DFT results

compound & case & functional & remark & XPS chemical shift of Mg 2p3/2 from the substrate component [eV] \\
\hline
bare MgO(100) & surface Mg atom (bonded to 5 O, and to Cl of the adsorbate; 0.1 Å above the adsorbate-free surface's top heavy atom) beside intact adsorbed AlMe2Cl, coverage 0.71 per nm² & PBEsol ΔSCF on r²SCAN+rVV10 geometries & its lab check passed, but had no case like this & 0.61 \\